DFT results

TaW2S6 (space group Cm), sheet, 1 layer by EV93 → work function φ 5.27 eV
(100)-oriented GaAl<sub>2</sub>PAs<sub>2</sub> surface (space group Immm), thickness t = 5.4 Å by DFT-HSE06 (remark: doubtful: this k-mesh is coarse for a metal) → work function φ 4.84 eV
Hf2PtSe3Te3, neutral Hf vacancy (next to 3 Se and 3 Te) in a sheet, 27-atom cell by vdW-DF3-opt2 (remark: doubtful) → work function φ 5.62 eV
(100)-oriented Nb<sub>2</sub>CuSi<sub>2</sub> surface (space group Immm), thickness t = 7.3 Å by DFT-r2SCAN → work function φ 4.32 eV
(110)-oriented α-ZrSi surface, thickness t = 6.6 Å by HSE03 → work function φ 3.92 eV
(110)-oriented NiVO<sub>4</sub> surface (space group C2/m), thickness t = 10.5 Å by DFT-PBEsol → work function φ 6.30 eV
(010)-oriented Ti<sub>6</sub>Ir<sub>5</sub> surface (space group Cmmm), thickness t = 19.0 Å by DFT-HSE06 → work function φ 4.36 eV
Ti3Cu2Ga (space group P4/mmm), (110) surface, 7.9 Å film by HSE12s → work function φ 3.95 eV
(110)-oriented HfTiPdCu surface (space group P4mm), thickness t = 9.1 Å by DFT (LDA) → work function φ 4.53 eV
(010)-oriented Sr<sub>4</sub>Ca<sub>3</sub>Zn<sub>2</sub> surface (space group C2/m), thickness t = 6.3 Å by WC → work function φ 1.40 eV
CrFeSi (space group F-43m), (110) surface, 16.8 Å film by DFT (LDA) → work function φ 4.92 eV
Sr2Zr2Sb2OF2 (space group I4/mmm), (100) surface, 8.6 Å film by SOGGA → work function φ 2.23 eV